Relaxed structures from a DFT study of interstitial O near the interface of SiO2 on Si(111)

They can include metastable forms and reference structures, such as a clean host or a free molecule. Learned potentials proposed many of the starting structures, and made any amorphous part.

A periodic cell (H6O86Si182), relaxed in HSE06:
274
Lattice="11.5491 0 0 0 13.3358 0 -0.2515 0.7446 30.4363" pbc="T T T"
Si 9.542 3.65 0.542
Si 9.49 9.85 0.527
O 9.612 11.45 0.584
Si 7.525 0.349 0.684
Si 2.005 3.482 0.699
Si 0.068 6.864 0.7
Si 3.749 7.007 0.75
Si 1.787 10.306 0.731
Si 5.575 10.366 0.73
Si 3.753 0.377 0.809
Si 11.436 0.428 0.754
Si 5.626 3.637 0.804
Si 7.612 6.908 0.803
Si 7.608 2.572 1.409
Si 11.498 2.633 1.442
Si 9.601 5.835 1.433
Si 1.937 5.726 1.466
Si 5.656 5.853 1.518
Si 7.486 9.14 1.483
Si 11.487 9.06 1.476
Si 3.706 9.218 1.548
Si 1.796 12.55 1.454
Si 5.658 12.554 1.537
Si 9.495 12.777 1.534
Si 3.814 2.496 1.753
Si 7.628 2.512 3.793
Si 11.468 2.533 3.818
Si 1.866 5.795 3.833
Si 9.572 5.826 3.803
Si 7.586 9.181 3.838
Si 11.448 9.153 3.826
Si 1.826 12.527 3.822
Si 5.687 5.857 3.868
Si 3.748 9.184 3.887
Si 5.671 12.525 3.884
Si 9.517 12.508 3.861
Si 3.779 2.517 4.042
Si 9.543 1.408 4.61
Si 7.63 4.735 4.594
Si 11.476 4.731 4.64
Si 1.824 8.035 4.609
Si 9.519 8.05 4.606
Si 7.595 11.395 4.641
Si 11.456 11.389 4.602
Si 1.812 1.393 4.663
Si 5.728 1.398 4.679
Si 3.78 4.755 4.706
Si 5.677 8.075 4.657
Si 3.737 11.413 4.651
Si 1.824 1.383 7.017
Si 5.72 1.388 7.021
Si 9.546 1.4 6.972
Si 3.779 4.738 7.037
Si 7.633 4.736 6.955
Si 11.477 4.731 6.99
Si 1.841 8.045 6.965
Si 5.692 8.066 7.006
Si 9.537 8.054 6.975
Si 3.756 11.402 7.006
Si 7.617 11.387 6.992
Si 11.461 11.386 6.962
Si 3.77 0.289 7.792
Si 7.636 0.269 7.779
Si 11.447 0.264 7.781
Si 1.843 3.614 7.779
Si 5.72 3.621 7.763
Si 9.545 3.621 7.752
Si 7.614 6.948 7.78
Si 3.764 6.959 7.787
Si 11.468 6.952 7.769
Si 1.825 10.267 7.753
Si 5.687 10.29 7.783
Si 9.544 10.276 7.769
Si 7.633 0.262 10.127
Si 11.45 0.259 10.14
Si 1.853 3.611 10.127
Si 5.732 3.615 10.107
Si 9.552 3.619 10.1
Si -0.062 6.948 10.126
Si 3.776 6.946 10.13
Si 7.623 6.946 10.144
Si 1.828 10.257 10.107
Si 5.701 10.284 10.137
Si 9.555 10.278 10.134
Si 3.777 0.282 10.156
Si -0.087 2.497 10.879
Si 3.801 2.532 10.89
Si 7.647 2.483 10.888
Si 1.861 5.828 10.92
Si 5.689 5.822 10.916
Si 9.563 5.84 10.891
Si 3.763 9.17 10.884
Si 7.631 9.176 10.92
Si 1.837 12.474 10.884
Si 5.707 12.5 10.937
Si -0.088 9.154 10.951
Si 9.527 12.489 10.961
Si -0.075 2.496 13.221
Si 7.668 2.473 13.234
Si 3.822 2.554 13.236
Si 9.588 5.838 13.237
Si 3.767 9.164 13.222
Si 1.835 12.453 13.229
Si 1.883 5.823 13.278
Si 5.689 5.806 13.275
Si -0.093 9.14 13.325
Si 7.644 9.175 13.28
Si 5.713 12.498 13.302
Si 9.508 12.493 13.332
Si 1.891 1.38 13.838
Si 7.665 4.705 13.934
Si 5.721 1.415 14.023
Si -0.047 4.708 14.027
Si 5.699 8.053 13.952
Si 3.773 11.369 14.024
Si 9.58 1.395 14.106
Si 1.873 8.041 14.054
Si 9.517 8.018 14.13
Si -0.115 11.379 14.068
Si 3.773 4.736 14.192
Si 7.596 11.361 14.187
Si 1.94 1.351 16.12
Si 7.698 4.666 16.246
Si 5.703 8.048 16.268
Si 5.726 1.423 16.366
Si -0.003 4.714 16.375
Si 1.895 8.04 16.405
Si 3.75 11.351 16.369
Si 11.382 11.366 16.424
Si 9.62 1.414 16.494
Si 9.488 7.944 16.521
Si 3.78 4.74 16.64
Si 7.561 11.332 16.607
Si 3.809 13.592 17.025
Si 1.777 10.279 17.087
Si 0.081 13.625 17.058
Si 1.827 3.447 17.165
Si 5.811 3.651 17.168
Si 9.624 3.686 17.221
Si 7.459 6.794 17.159
Si -0.025 6.931 17.169
Si 7.625 13.647 17.152
Si 3.866 7.06 17.319
Si 5.567 10.162 17.275
Si 9.502 10.157 17.308
H 3.752 13.633 18.504
O 0.556 13.786 18.637
O 1.55 2.975 18.74
O 6.934 6.473 18.714
O 1.665 10.308 18.717
O 7.455 0.532 18.776
O 6.152 3.892 18.774
O 9.729 3.923 18.856
O 4.158 7.457 18.919
O 5.26 9.861 18.889
O 9.57 9.915 18.951
Si 0.188 6.832 19.499
Si 1.214 1.612 19.554
Si 6.588 5.184 19.661
H 1.23 5.852 19.877
Si 4.557 8.745 19.862
O 10.277 6.28 20.034
O 8.013 11.656 20.032
O 0.626 8.292 20.109
Si 1.632 9.572 20.142
Si 8.041 13.259 20.133
Si 9.545 4.83 20.195
O 2.546 1.062 20.284
Si 8.925 10.368 20.362
O 9.542 13.781 20.358
O 7.957 4.923 20.472
O 3.158 9.209 20.521
O 0.14 1.881 20.723
O 5.358 5.385 20.704
O 7.996 9.255 21.062
O 5.544 8.527 21.151
O 1.13 10.666 21.206
Si 10.644 0.882 21.444
O 10.069 10.717 21.425
O 7.162 13.721 21.364
O 10.181 4.142 21.485
O 4.753 1.359 21.593
Si 3.155 1.427 21.728
Si -0.104 11.281 22.023
O -0.157 12.892 21.97
O 2.693 2.923 22.149
Si 6.728 9.187 22.065
Si 5.213 5.502 22.311
Si 6.06 0.875 22.389
O 10.018 1.777 22.642
O 1.398 6.829 22.631
O 6.337 10.655 22.632
O 6.634 6.093 22.765
O 3.958 6.428 22.768
Si 10.423 3.343 22.851
O 2.617 13.746 22.876
H 0.655 7.288 23.022
O 5.122 4.096 23.101
O 6.71 2.06 23.258
O 0.401 3.437 23.277
O 5.651 13.027 23.379
Si 1.967 3.367 23.532
O 7.128 8.422 23.454
O 0.046 10.796 23.542
Si 2.575 6.319 23.619
Si 6.074 11.585 23.925
Si 6.028 3.229 24.118
O 9.623 4.025 24.052
O 2.456 4.782 24.06
Si 7.036 6.932 24.068
Si 2.243 0.685 24.438
O 2.308 2.277 24.672
O 8.423 6.334 24.677
O 0.734 13.572 24.743
O 4.841 11.069 24.821
O 7.192 4.054 24.858
O 7.358 11.735 24.913
H 9.857 13.019 24.905
O 2.46 7.102 25.035
Si 0.752 10.523 24.956
O 2.325 10.856 24.971
Si 8.63 4.754 25.061
O 5.854 6.757 25.176
O 0.646 8.948 25.25
O 5.057 2.607 25.252
O 3.294 13.24 25.379
Si 3.559 11.661 25.603
Si 11.097 12.981 25.676
O 0.018 11.464 26.042
Si 1.527 7.887 26.089
Si 7.563 11.976 26.502
O 9.169 4.617 26.576
Si 5.683 6.146 26.673
Si 4.952 3.063 26.802
O 5.465 4.578 26.825
O 0.428 7.036 26.948
O 7.546 13.536 26.892
O 8.97 11.303 26.95
O 10.907 13.838 27.023
O 2.504 8.583 27.175
O 3.791 11.462 27.195
O 6.404 11.262 27.338
O 7.081 6.423 27.4
O 4.409 6.8 27.381
O 8.066 8.9 27.399
O 3.489 3.061 27.451
O 10.65 9.232 27.59
O 5.84 2.06 27.689
O 8.39 2.466 27.782
O 10.901 3.056 27.784
Si 9.223 9.967 27.811
Si 9.418 3.685 27.873
Si 7.257 1.364 27.974
Si 10.963 7.694 28.037
Si 3.781 8.109 28.046
O 4.914 9.245 28.031
Si 5.033 10.847 28.033
Si -0.115 1.562 28.103
O 1.483 1.611 28.066
Si 8.016 7.464 28.145
O 9.545 6.926 28.154
Si 2.643 2.525 28.7
O 9.243 4.403 29.32
O 9.113 10.239 29.388
O 7.273 0.822 29.491
O 0.066 7.647 29.506
O 10.945 1.085 29.562
O 3.524 1.539 29.644
O 2.022 3.778 29.551
O 7.387 7.646 29.605
O 3.352 7.78 29.552
O 5.065 11.349 29.556
H 1.585 11.015 29.677
H 5.237 4.353 29.756

A periodic cell (H6O86Si182, charge -1, net moment 1 μB), relaxed in HSE06:
274
Lattice="11.5491 0 0 0 13.3358 0 -0.2515 0.7446 30.4363" pbc="T T T"
Si 8.866 10.532 0.309
Si 5.993 10.51 0.398
Si 9.564 3.621 0.553
Si 11.442 0.26 0.694
Si 7.617 0.353 0.715
Si 0.042 6.959 0.737
Si 3.779 0.396 0.789
Si 1.959 3.476 0.752
Si 3.769 7.024 0.764
Si 1.9 10.252 0.752
Si 5.658 3.622 0.862
Si 7.627 6.796 0.912
Si 11.47 2.491 1.435
Si 1.859 12.503 1.429
Si 7.654 2.562 1.463
Si 1.915 5.756 1.472
Si 9.655 5.796 1.473
Si 11.528 9.163 1.523
Si 3.932 9.268 1.455
Si 9.512 12.496 1.45
Si 5.698 12.561 1.478
Si 5.632 5.826 1.61
Si 7.583 9.034 1.559
Si 3.812 2.501 1.764
Si 7.658 2.484 3.829
Si 11.48 2.48 3.815
Si 1.882 5.778 3.84
Si 9.606 5.788 3.838
Si 3.805 9.143 3.805
Si 9.554 12.445 3.807
Si 1.861 12.485 3.804
Si 5.7 12.479 3.832
Si 5.694 5.815 3.937
Si 7.646 9.108 3.889
Si 11.508 9.123 3.852
Si 3.798 2.479 4.052
Si 9.566 1.341 4.601
Si 7.656 4.703 4.625
Si 11.507 4.682 4.645
Si 1.892 8.014 4.613
Si 9.587 8.011 4.644
Si 3.775 11.36 4.617
Si 7.626 11.352 4.61
Si 11.489 11.358 4.603
Si 1.832 1.347 4.657
Si 5.751 1.347 4.668
Si 3.781 4.713 4.731
Si 5.7 8.044 4.677
Si 1.842 1.348 7.014
Si 5.737 1.351 7.012
Si 9.566 1.354 6.965
Si -0.048 4.692 6.995
Si 7.655 4.707 6.977
Si 1.88 8.013 6.969
Si 5.714 8.038 7.02
Si 9.578 8.016 7.001
Si 3.781 11.367 6.98
Si 7.641 11.357 6.97
Si 11.486 11.363 6.961
Si 3.788 4.705 7.057
Si 1.852 10.238 7.746
Si 7.653 0.233 7.775
Si 11.466 0.233 7.788
Si 3.788 0.251 7.782
Si 1.859 3.575 7.793
Si 5.736 3.586 7.763
Si 9.567 3.58 7.751
Si -0.041 6.915 7.777
Si 3.79 6.927 7.805
Si 7.64 6.922 7.79
Si 9.567 10.25 7.764
Si 5.711 10.266 7.776
Si 3.787 0.256 10.147
Si 1.862 3.583 10.137
Si 5.742 3.587 10.106
Si 9.566 3.59 10.099
Si -0.041 6.92 10.131
Si 3.792 6.92 10.142
Si 7.636 6.924 10.149
Si 1.843 10.235 10.1
Si 5.714 10.264 10.131
Si 9.568 10.257 10.13
Si 7.642 13.572 10.123
Si 11.462 13.572 10.143
Si -0.079 2.472 10.889
Si 3.811 2.504 10.89
Si 7.657 2.458 10.886
Si 1.876 5.802 10.93
Si 5.704 5.795 10.921
Si 9.577 5.816 10.887
Si -0.075 9.132 10.944
Si 3.776 9.149 10.882
Si 7.643 9.157 10.919
Si 1.848 12.45 10.883
Si 5.715 12.478 10.934
Si 9.537 12.467 10.96
Si -0.073 2.479 13.228
Si 3.825 2.537 13.236
Si 7.67 2.456 13.231
Si 9.589 5.822 13.231
Si 3.769 9.149 13.219
Si 1.837 12.438 13.226
Si 1.886 5.807 13.285
Si 5.694 5.788 13.277
Si -0.091 9.125 13.319
Si 7.646 9.162 13.277
Si 5.71 12.483 13.297
Si 9.509 12.479 13.33
Si 1.894 1.364 13.84
Si 7.669 4.688 13.936
Si 5.701 8.038 13.95
Si 5.723 1.399 14.022
Si -0.049 4.695 14.025
Si 3.771 11.353 14.025
Si 9.579 1.38 14.11
Si 1.874 8.029 14.056
Si 9.518 8.005 14.125
Si -0.114 11.365 14.063
Si 3.775 4.72 14.193
Si 7.592 11.35 14.181
Si 1.934 1.345 16.122
Si 7.691 4.656 16.247
Si 5.693 8.041 16.265
Si 5.718 1.415 16.363
Si -0.02 4.712 16.369
Si 1.883 8.038 16.408
Si 3.734 11.343 16.369
Si 11.37 11.361 16.417
Si 9.609 1.407 16.497
Si 9.476 7.942 16.516
Si 3.771 4.735 16.636
Si 7.542 11.335 16.596
Si 3.803 13.582 17.026
Si 1.759 10.277 17.096
Si 0.071 13.621 17.056
Si 1.81 3.45 17.152
Si 5.798 3.644 17.163
Si 9.613 3.678 17.229
Si 7.449 6.788 17.155
Si -0.039 6.927 17.167
Si 7.613 13.646 17.162
Si 3.854 7.056 17.315
Si 5.553 10.157 17.271
Si 9.479 10.162 17.289
H 3.756 13.614 18.504
O 0.544 13.789 18.636
O 1.503 2.996 18.726
O 6.919 6.467 18.708
O 1.63 10.317 18.727
O 7.439 0.538 18.785
O 6.136 3.883 18.77
O 9.72 3.912 18.866
O 4.142 7.457 18.916
O 5.242 9.861 18.885
O 9.52 9.946 18.934
Si 1.195 1.627 19.54
Si 0.164 6.825 19.497
Si 6.563 5.179 19.654
H 1.205 5.846 19.881
Si 4.535 8.747 19.857
O 10.252 6.275 20.032
O 0.601 8.287 20.104
Si 1.603 9.57 20.149
O 7.959 11.679 20.07
O 2.555 1.109 20.239
Si 9.522 4.824 20.2
Si 8.025 13.285 20.152
Si 8.879 10.383 20.349
O 9.54 13.78 20.35
O 7.932 4.911 20.465
O 3.133 9.209 20.512
O 0.136 1.88 20.725
O 5.316 5.389 20.676
O 7.973 9.242 21.034
O 5.517 8.532 21.148
O 1.1 10.645 21.231
Si 10.635 0.883 21.443
O 10.036 10.727 21.392
O 7.191 13.815 21.39
O 4.765 1.405 21.546
O 10.151 4.15 21.503
Si 3.167 1.473 21.681
Si -0.148 11.275 22.02
O -0.173 12.887 21.961
O 2.711 2.966 22.116
Si 6.713 9.187 22.052
Si 5.187 5.527 22.286
Si 6.035 0.901 22.392
O 10.008 1.783 22.641
O 1.373 6.828 22.61
O 6.362 10.667 22.6
O 6.623 6.128 22.683
O 3.928 6.445 22.761
O 2.621 13.778 22.808
Si 10.427 3.346 22.86
H 0.617 7.266 22.999
O 5.129 4.122 23.075
O 0.417 3.418 23.241
O 5.588 13.005 23.299
O 6.617 2.037 23.361
O 7.099 8.43 23.448
Si 1.982 3.38 23.509
O -0.072 10.78 23.539
Si 2.543 6.337 23.619
Si 6.05 11.59 23.888
Si 7.02 6.92 24.018
Si 6.005 3.293 24.147
O 9.68 4.038 24.092
O 2.44 4.798 24.057
Si 2.251 0.692 24.375
O 2.343 2.279 24.632
O 8.427 6.355 24.611
O 4.795 11.031 24.724
O 0.734 13.591 24.654
O 7.229 4.087 24.807
O 2.264 10.871 24.811
Si 0.694 10.546 24.931
O 7.307 11.795 24.895
H 9.851 13.073 24.892
O 2.366 7.12 25.029
Si 8.654 4.794 25.055
O 5.811 6.656 25.078
O 5.024 2.848 25.346
O 0.591 8.989 25.287
O 3.294 13.218 25.296
Si 3.506 11.625 25.494
Si 11.11 13.043 25.631
O 0.018 11.526 26.022
Si 1.453 7.901 26.112
Si 7.482 11.987 26.506
O 9.156 4.72 26.587
Si 5.726 6.261 26.657
Si 5.054 3.246 26.915
O 8.889 11.309 26.936
O 7.491 13.537 26.935
O 5.77 4.692 27.01
O 0.319 7.09 26.96
O 10.979 13.942 26.95
O 3.652 11.369 27.074
O 7.048 6.956 27.216
O 2.44 8.544 27.214
O 6.25 11.274 27.22
O 4.351 6.777 27.286
O 8.42 2.498 27.599
O 3.596 3.323 27.574
O 5.861 2.117 27.716
O 10.602 9.325 27.673
O 10.909 3.128 27.785
Si 9.412 3.727 27.85
O 1.555 1.782 27.941
Si 7.291 1.428 27.963
Si -0.039 1.647 28.048
Si 3.753 8.067 28.035
O 4.874 9.212 27.952
Si 4.905 10.825 27.953
Si 10.897 7.773 28.077
Si 9.311 10.228 28.06
O 9.467 7.026 28.173
O 8.057 9.21 28.187
Si 7.966 7.611 28.333
Si 2.678 2.648 28.71
O 9.198 4.374 29.324
O 7.41 1.046 29.507
O 11.074 1.075 29.488
O 0.019 7.686 29.534
O 9.619 10.923 29.485
O 4.774 11.327 29.464
O 3.506 1.599 29.629
O 1.987 3.832 29.591
O 3.413 7.698 29.551
O 7.269 7.272 29.727
H 1.604 10.974 29.698
H 5.28 4.368 29.814
O 7.189 11.639 29.977

A periodic cell (H6O86Si182, charge -2), relaxed in HSE06:
274
Lattice="11.5491 0 0 0 13.3358 0 -0.2515 0.7446 30.4363" pbc="T T T"
Si 8.989 10.445 0.374
Si 6.049 10.488 0.415
Si 9.565 3.634 0.569
Si 7.619 0.347 0.722
Si 11.44 0.251 0.715
Si 3.771 0.378 0.802
Si 1.955 3.499 0.762
Si 0.042 7.054 0.764
Si 3.773 7.057 0.783
Si 1.841 10.191 0.801
Si 5.648 3.627 0.874
Si 7.631 6.807 0.93
Si 11.47 2.492 1.437
Si 3.933 9.316 1.432
Si 11.3 9.296 1.444
Si 1.852 12.468 1.423
Si 7.648 2.563 1.454
Si 1.9 5.792 1.459
Si 9.672 5.817 1.468
Si 5.702 12.548 1.472
Si 9.501 12.481 1.45
Si 5.63 5.836 1.607
Si 7.565 9.037 1.578
Si 3.801 2.494 1.763
Si 7.656 2.482 3.824
Si 11.477 2.482 3.816
Si 1.881 5.785 3.829
Si 9.602 5.795 3.833
Si 3.802 9.14 3.783
Si 11.499 9.118 3.777
Si 9.556 12.441 3.805
Si 1.854 12.48 3.798
Si 5.699 12.472 3.827
Si 5.693 5.818 3.935
Si 7.645 9.095 3.903
Si 3.795 2.478 4.053
Si 9.563 1.336 4.596
Si 7.656 4.702 4.618
Si 11.505 4.688 4.636
Si 1.875 8.028 4.587
Si 9.599 8.018 4.64
Si 7.626 11.345 4.606
Si 11.487 11.336 4.589
Si 3.77 11.353 4.608
Si 1.829 1.342 4.652
Si 5.749 1.341 4.661
Si 3.777 4.715 4.721
Si 5.69 8.047 4.676
Si 1.873 8.018 6.945
Si 11.483 11.359 6.948
Si 1.838 1.347 7.009
Si 5.734 1.35 7.006
Si 9.562 1.355 6.961
Si -0.05 4.694 6.987
Si 3.784 4.706 7.048
Si 7.652 4.706 6.971
Si 5.705 8.034 7.017
Si 9.577 8.014 6.995
Si 3.778 11.366 6.971
Si 7.639 11.355 6.965
Si 9.565 3.581 7.746
Si 1.848 10.237 7.738
Si 3.785 0.249 7.775
Si 7.65 0.232 7.771
Si 11.463 0.229 7.78
Si 1.855 3.574 7.786
Si 5.732 3.586 7.756
Si -0.041 6.918 7.772
Si 3.778 6.929 7.797
Si 7.636 6.922 7.783
Si 9.566 10.248 7.759
Si 5.707 10.264 7.771
Si 3.784 0.254 10.141
Si 1.859 3.582 10.132
Si 5.738 3.586 10.1
Si 9.563 3.59 10.094
Si -0.042 6.918 10.126
Si 3.785 6.917 10.135
Si 7.633 6.921 10.143
Si 1.84 10.232 10.092
Si 5.711 10.262 10.126
Si 9.565 10.254 10.124
Si 7.64 13.571 10.119
Si 11.459 13.57 10.136
Si -0.081 2.47 10.884
Si 3.808 2.502 10.886
Si 7.654 2.458 10.882
Si 1.873 5.8 10.929
Si 5.7 5.794 10.916
Si 9.574 5.815 10.885
Si -0.077 9.13 10.94
Si 3.772 9.147 10.878
Si 7.64 9.154 10.914
Si 1.845 12.447 10.878
Si 5.713 12.477 10.93
Si 9.534 12.465 10.956
Si -0.075 2.477 13.224
Si 3.823 2.534 13.232
Si 7.668 2.455 13.228
Si 9.587 5.821 13.229
Si 3.767 9.146 13.216
Si 1.835 12.435 13.222
Si 1.883 5.804 13.283
Si 5.692 5.785 13.273
Si -0.093 9.123 13.316
Si 7.644 9.158 13.273
Si 5.708 12.482 13.294
Si 9.508 12.477 13.326
Si 1.892 1.362 13.839
Si 7.667 4.686 13.936
Si 5.699 8.035 13.948
Si 5.721 1.397 14.021
Si -0.052 4.692 14.024
Si 3.769 11.35 14.022
Si 9.577 1.378 14.106
Si 1.871 8.026 14.054
Si 9.515 8.003 14.126
Si -0.116 11.362 14.061
Si 3.773 4.717 14.191
Si 7.59 11.347 14.177
Si 1.933 1.343 16.121
Si 7.689 4.654 16.249
Si 5.692 8.038 16.264
Si 5.718 1.412 16.363
Si -0.023 4.708 16.368
Si 1.882 8.035 16.407
Si 3.733 11.339 16.366
Si 11.369 11.359 16.416
Si 9.608 1.405 16.494
Si 9.475 7.941 16.52
Si 3.769 4.731 16.636
Si 7.54 11.33 16.591
Si 3.802 13.579 17.025
Si 1.758 10.274 17.095
Si 0.069 13.618 17.055
Si 1.807 3.447 17.153
Si 5.797 3.642 17.167
Si 9.611 3.675 17.23
Si 7.447 6.786 17.158
Si -0.04 6.924 17.169
Si 7.614 13.64 17.159
Si 3.853 7.053 17.315
Si 5.551 10.154 17.27
Si 9.478 10.163 17.293
H 3.755 13.609 18.504
O 0.541 13.785 18.636
O 1.499 2.992 18.728
O 6.916 6.466 18.712
O 1.632 10.313 18.727
O 7.443 0.528 18.784
O 6.133 3.882 18.775
O 9.718 3.908 18.869
O 4.14 7.454 18.917
O 5.241 9.858 18.885
O 9.517 9.958 18.94
Si 1.192 1.623 19.541
Si 0.166 6.822 19.499
Si 6.56 5.178 19.659
H 1.207 5.845 19.888
Si 4.536 8.742 19.858
O 10.254 6.269 20.034
O 0.6 8.285 20.104
Si 1.604 9.567 20.149
O 7.952 11.68 20.096
O 2.551 1.104 20.239
Si 9.521 4.82 20.203
Si 8.024 13.286 20.156
Si 8.878 10.384 20.36
O 9.543 13.771 20.352
O 7.931 4.91 20.467
O 3.133 9.206 20.514
O 0.134 1.875 20.727
O 5.316 5.388 20.684
O 7.976 9.234 21.037
O 5.52 8.526 21.146
O 1.099 10.644 21.228
Si 10.635 0.878 21.448
O 10.037 10.722 21.404
O 7.192 13.843 21.383
O 4.762 1.422 21.538
O 10.148 4.145 21.506
Si 3.164 1.476 21.68
Si -0.144 11.27 22.029
O -0.172 12.882 21.967
O 2.701 2.968 22.11
Si 6.715 9.179 22.055
Si 5.186 5.524 22.295
Si 6.027 0.907 22.386
O 10.003 1.778 22.64
O 1.378 6.857 22.63
O 6.362 10.659 22.595
O 6.622 6.123 22.693
O 3.929 6.444 22.769
O 2.625 13.781 22.809
Si 10.421 3.341 22.866
H 0.64 7.318 23.03
O 5.126 4.116 23.078
O 0.411 3.408 23.244
O 5.57 12.994 23.26
O 6.603 2.028 23.376
Si 1.977 3.378 23.508
O 7.101 8.423 23.45
O -0.055 10.772 23.544
Si 2.546 6.343 23.633
Si 6.048 11.595 23.877
O 2.43 4.799 24.047
Si 7.021 6.914 24.03
O 9.673 4.031 24.095
Si 5.997 3.29 24.16
Si 2.26 0.69 24.38
O 2.348 2.28 24.628
O 8.43 6.348 24.613
O 4.8 11.034 24.717
O 0.745 13.589 24.662
O 7.227 4.083 24.809
O 2.276 10.878 24.822
Si 0.709 10.542 24.942
O 7.308 11.829 24.867
H 9.868 13.076 24.892
O 2.379 7.108 25.05
Si 8.651 4.788 25.067
O 5.816 6.654 25.093
O 0.615 8.981 25.283
O 3.309 13.222 25.294
O 5.011 2.854 25.353
Si 3.522 11.628 25.506
Si 11.12 13.042 25.643
O 0.03 11.524 26.026
Si 1.468 7.9 26.132
Si 7.497 11.996 26.484
O 9.155 4.714 26.593
Si 5.734 6.26 26.677
Si 5.049 3.243 26.929
O 8.902 11.303 26.877
O 7.505 13.542 26.926
O 5.769 4.688 27.015
O 0.335 7.095 26.981
O 10.986 13.94 26.959
O 3.68 11.379 27.083
O 7.065 6.938 27.229
O 2.462 8.556 27.217
O 6.269 11.272 27.187
O 4.362 6.783 27.301
O 8.411 2.502 27.613
O 3.594 3.322 27.587
O 10.601 9.324 27.633
O 5.858 2.104 27.707
O 10.904 3.122 27.785
O 1.554 1.788 27.946
Si 9.409 3.726 27.866
O 4.894 9.219 27.948
Si 7.29 1.419 27.97
Si 9.316 10.24 28.03
Si 4.941 10.833 27.96
Si -0.039 1.646 28.065
Si 10.904 7.791 28.092
Si 3.77 8.079 28.051
O 8.064 9.215 28.146
O 9.479 7.031 28.184
Si 7.979 7.622 28.34
Si 2.674 2.649 28.728
O 9.2 4.378 29.333
O 9.636 10.957 29.424
O 7.394 1.027 29.508
O 11.073 1.08 29.501
O 0.019 7.733 29.548
O 4.844 11.344 29.461
O 3.5 1.597 29.64
O 1.983 3.837 29.599
O 3.428 7.714 29.562
O 7.277 7.306 29.735
H 1.591 10.966 29.74
H 5.267 4.369 29.825
O 7.269 11.572 30.028
